Calculated properties

PbZnSeTe (Cc) / PET-OMAD-S (machine-learned potential) / Hill shear modulus: 13.26 GPa / aggregate Young's modulus Y (VRH): 35.11 GPa / Voigt-Reuss-Hill Poisson ratio ν_VRH: 0.324 / longitudinal sound speed in the polycrystalline material: 2.686 km s⁻¹ / vt (polycrystal): 1.372 km s⁻¹ / elastic-constant Debye temperature TD: 150.3 K
Ta2Cr (I4/mmm) / SevenNet-0 (machine-learned potential) (remark: doubtful: it relaxed to a cell whose proportions differ from the given one's by over 8%) / Hill shear modulus: 24.86 GPa / aggregate Young's modulus Y (VRH): 71.76 GPa / C11: 277.4 GPa / C12: 163.4 GPa / C13: 197.3 GPa / C33: 226.2 GPa
WTaCo8Al2 (P3m1) / PET-OMat-S (machine-learned potential) / Hill shear modulus: 80.39 GPa / aggregate Young's modulus Y (VRH): 211.9 GPa / C11: 325.5 GPa / C12: 136.6 GPa / C13: 121.2 GPa / C33: 337.1 GPa
Sr2MnN2O8 (C2/m) / MACE-MPA-0 (machine-learned potential) / Hill shear modulus: 23.50 GPa / aggregate Young's modulus Y (VRH): 62.19 GPa / Voigt-Reuss-Hill Poisson ratio ν_VRH: 0.323 / longitudinal sound speed in the polycrystalline material: 5.112 km s⁻¹ / vt (polycrystal): 2.613 km s⁻¹ / elastic-constant Debye temperature TD: 358.8 K
In2GaSb3 (C2/m) / PET-OMat-S (machine-learned potential) / Hill shear modulus: 16.34 GPa / aggregate Young's modulus Y (VRH): 42.21 GPa / Voigt-Reuss-Hill Poisson ratio ν_VRH: 0.291 / longitudinal sound speed in the polycrystalline material: 2.902 km s⁻¹ / vt (polycrystal): 1.574 km s⁻¹ / elastic-constant Debye temperature TD: 172.4 K
Mn2FePb3 (Cmmm) / PET-OMat-S (machine-learned potential) / Hill shear modulus: 29.69 GPa / aggregate Young's modulus Y (VRH): 66.70 GPa / Voigt-Reuss-Hill Poisson ratio ν_VRH: 0.123 / longitudinal sound speed in the polycrystalline material: 2.542 km s⁻¹ / vt (polycrystal): 1.666 km s⁻¹ / elastic-constant Debye temperature TD: 199.0 K
Pd2AuSn (P4/mmm) / MACE-MPA-0 (machine-learned potential) / Hill shear modulus: 31.15 GPa / aggregate Young's modulus Y (VRH): 86.27 GPa / C11: 164.5 GPa / C12: 109.3 GPa / C13: 105.7 GPa / C33: 151.9 GPa
TeAsCl (P3m1) / PET-MAD-S 1.6+D3(BJ) (machine-learned potential) / Hill shear modulus: 17.76 GPa / aggregate Young's modulus Y (VRH): 43.94 GPa / C11: 69.71 GPa / C12: 17.47 GPa / C13: 14.79 GPa / C33: 33.21 GPa
Mg2Co2Ge (P4/mbm) / r2SCAN meta-GGA (remark: doubtful) / Hill shear modulus: 54.76 GPa / aggregate Young's modulus Y (VRH): 140.4 GPa / C11: 199.1 GPa / C12: 123.1 GPa / C13: 46.32 GPa / C33: 164.6 GPa
Mo3IrN (Pm-3m) / PET-OMat-S (machine-learned potential) / Hill shear modulus: 136.4 GPa / aggregate Young's modulus Y (VRH): 354.4 GPa / C11: 553.4 GPa / C12: 164.8 GPa / C44: 107.3 GPa / Voigt-Reuss-Hill Poisson ratio ν_VRH: 0.299
CO2 (P42/mnm) / rev-vdW-DF2 / Hill shear modulus: 3.76 GPa / aggregate Young's modulus Y (VRH): 9.82 GPa / C11: 9.00 GPa / C12: 7.57 GPa / C13: 7.75 GPa [experiment: CO2 (solid, Pa-3): Young's modulus 13.12 GPa (80 K)]
Zr4FeNiSb2 (Pm) / MACE-MPA-0 (machine-learned potential) / Hill shear modulus: 45.40 GPa / aggregate Young's modulus Y (VRH): 119.9 GPa / Voigt-Reuss-Hill Poisson ratio ν_VRH: 0.321 / longitudinal sound speed in the polycrystalline material: 4.750 km s⁻¹ / vt (polycrystal): 2.442 km s⁻¹ / elastic-constant Debye temperature TD: 301.4 K
ZrCu3S4 (P-43m) / PET-OMat-S (machine-learned potential) / Hill shear modulus: 19.71 GPa / aggregate Young's modulus Y (VRH): 49.99 GPa / C11: 80.87 GPa / C12: 13.47 GPa / C44: 13.55 GPa / Voigt-Reuss-Hill Poisson ratio ν_VRH: 0.268
MgGa2GeN4 (Pmm2) / r2SCAN meta-GGA / Hill shear modulus: 95.85 GPa / aggregate Young's modulus Y (VRH): 242.3 GPa / Voigt-Reuss-Hill Poisson ratio ν_VRH: 0.264 / longitudinal sound speed in the polycrystalline material: 7.578 km s⁻¹ / vt (polycrystal): 4.290 km s⁻¹
Mo5Al2C3 (R-3m) / SevenNet-l3i5 (machine-learned potential) / Hill shear modulus: 57.79 GPa / aggregate Young's modulus Y (VRH): 157.8 GPa / C11: 247.7 GPa / C12: 144.2 GPa / C13: 175.7 GPa / C33: 285.8 GPa
diamond (carbon) / GFN1-xTB (tight binding) / Hill shear modulus: 508.3 GPa / aggregate Young's modulus Y (VRH): 1156 GPa / C11: 1068 GPa / C12: 261.2 GPa / C44: 593.3 GPa / Voigt-Reuss-Hill Poisson ratio ν_VRH: 0.137 [experiment: shear modulus 530 GPa (diamond), Young's modulus 1100 GPa (diamond), C11 1076 GPa (diamond, 300 K), C12 124.8 GPa (diamond, single crystal, 12C isotope (100%)), C44 576 GPa (diamond, single crystal, 298 K, adiabatic), Poisson's ratio 0.07 (diamond, 298 K)]
Sr3Bi2Se4Te2 (R-3m), on the lattice of Sr3Bi2S4Te2 / rVV10 / Hill shear modulus: 28.86 GPa / aggregate Young's modulus Y (VRH): 74.22 GPa / C11: 96.29 GPa / C12: 31.60 GPa / C13: 45.69 GPa
Pd6AlSb (Cmmm) / PET-OMAD-S (machine-learned potential) / Hill shear modulus: 65.66 GPa / aggregate Young's modulus Y (VRH): 174.5 GPa / ω_max(Γ) of the simulation cell: 232.1 cm-1 / energy difference ΔE with respect to the P4/mmm ordered configuration: 0.011 meV/atom / Voigt-Reuss-Hill Poisson ratio ν_VRH: 0.329 / longitudinal sound speed in the polycrystalline material: 4.862 km s⁻¹
Cs2PdH6 (Fm-3m), on the lattice of Rb2PdH6 / r2SCAN meta-GGA / Hill shear modulus: 4.60 GPa / aggregate Young's modulus Y (VRH): 13.04 GPa / C11: 31.72 GPa / C12: 23.59 GPa / C44: 4.99 GPa
HfRh6Au2 (Immm) / PET-MAD-S 1.6 (machine-learned potential) / Hill shear modulus: 85.62 GPa / aggregate Young's modulus Y (VRH): 225.5 GPa / Voigt-Reuss-Hill Poisson ratio ν_VRH: 0.317 / longitudinal sound speed in the polycrystalline material: 4.684 km s⁻¹ / vt (polycrystal): 2.426 km s⁻¹ / elastic-constant Debye temperature TD: 327.2 K
InGa2BAs4 (R3m) / PET-OMat-S (machine-learned potential) / Hill shear modulus: 34.69 GPa / aggregate Young's modulus Y (VRH): 88.04 GPa / C11: 104.7 GPa / C12: 41.75 GPa / C13: 34.10 GPa / C33: 146.7 GPa
Hg3Zn3S2Se4 (Cm) / Stillinger-Weber (force field) / Hill shear modulus: 26.06 GPa / aggregate Young's modulus Y (VRH): 69.18 GPa / Voigt-Reuss-Hill Poisson ratio ν_VRH: 0.327 / longitudinal sound speed in the polycrystalline material: 3.897 km s⁻¹ / vt (polycrystal): 1.975 km s⁻¹ / elastic-constant Debye temperature TD: 227.2 K
MnFe3Al4 (P4/mmm) / r2SCAN+rVV10 / Hill shear modulus: 98.44 GPa / aggregate Young's modulus Y (VRH): 241.3 GPa / C11: 259.9 GPa / C12: 91.66 GPa / C13: 104.6 GPa / C33: 202.7 GPa
LaPtGe2 (Cmcm) / SevenNet-0 (machine-learned potential) / Hill shear modulus: 16.80 GPa / aggregate Young's modulus Y (VRH): 47.52 GPa / Voigt-Reuss-Hill Poisson ratio ν_VRH: 0.414 / longitudinal sound speed in the polycrystalline material: 3.529 km s⁻¹ / vt (polycrystal): 1.349 km s⁻¹ / elastic-constant Debye temperature TD: 163.7 K
Rb3VSeTe3 (R3m), on the lattice of Rb3NbSeTe3 / PET-OMat-S (machine-learned potential) / Hill shear modulus: 5.50 GPa / aggregate Young's modulus Y (VRH): 13.80 GPa / C11: 15.65 GPa / C12: 4.32 GPa / C13: 6.53 GPa / C33: 19.07 GPa
VP (vanadium monophosphide) (I4_1md) / GAM / Hill shear modulus: 137.7 GPa / aggregate Young's modulus Y (VRH): 337.0 GPa / C11: 351.8 GPa / C12: 218.3 GPa / C13: 115.3 GPa / C33: 277.8 GPa
W3Ta2NbAl2 (Pm) / PET-OMat-S (machine-learned potential) / Hill shear modulus: 86.72 GPa / aggregate Young's modulus Y (VRH): 227.1 GPa / Voigt-Reuss-Hill Poisson ratio ν_VRH: 0.309 / longitudinal sound speed in the polycrystalline material: 4.866 km s⁻¹ / vt (polycrystal): 2.557 km s⁻¹ / elastic-constant Debye temperature TD: 333.8 K
Cs2CeCl6 (Fm-3m) / r2SCAN meta-GGA / Hill shear modulus: 5.34 GPa / aggregate Young's modulus Y (VRH): 13.78 GPa / C11: 16.30 GPa / C12: 8.27 GPa / C44: 6.46 GPa
BaPbBr (R-3m) / vdW-DF3-opt1 / Hill shear modulus: 12.22 GPa / aggregate Young's modulus Y (VRH): 32.38 GPa / C11: 48.08 GPa / C12: 29.09 GPa / C13: 22.98 GPa / C33: 36.21 GPa
MgNi2O3 (C2/c) / rigid-ion Morse (force field) (remark: not the ground state) / Hill shear modulus: 110.7 GPa / aggregate Young's modulus Y (VRH): 276.7 GPa / ω_max(Γ) of the simulation cell: 711.4 cm-1 / energy difference ΔE with respect to the Immm ordered configuration: -0.064 meV/atom / Voigt-Reuss-Hill Poisson ratio ν_VRH: 0.250 / longitudinal sound speed in the polycrystalline material: 7.674 km s⁻¹
Sr4Bi2O (I4mm) / r2SCAN meta-GGA / Hill shear modulus: 26.38 GPa / aggregate Young's modulus Y (VRH): 64.20 GPa / C11: 84.66 GPa / C12: 21.26 GPa / C13: 21.78 GPa
AuVS2 (R-3m) / PET-MAD-S 1.6 (machine-learned potential) / Hill shear modulus: 49.45 GPa / aggregate Young's modulus Y (VRH): 126.5 GPa / C11: 139.6 GPa / C12: 44.10 GPa / C13: 49.76 GPa / C33: 372.7 GPa